Compound, Case, Theory, Remark, net per-cycle Ru growth at 100 °C [atoms/nm²], net per-cycle Ru growth at 200 °C [atoms/nm²]
"thermal ALD of Ru on Ru(0001) using (ethylbenzene)(1,3-cyclohexadiene)Ru(0) followed by O2", "doses: 10 Pa for 2 s then 100 Pa for 10 s, with 5 s purges, PhEt: ethylbenzene, chd: 1,3-cyclohexadiene", a mean-field microkinetic model on r2SCAN+rVV10//rev-vdW-DF2 (worse than guessing on published processes), "this model missed its lab check; the model has no sink for the precursor's carbon, so any that stays limits growth; no growth of Ru, with solid RuO2 favoured; that may be false, as this functional puts deposition too far uphill", 0.00, 0.00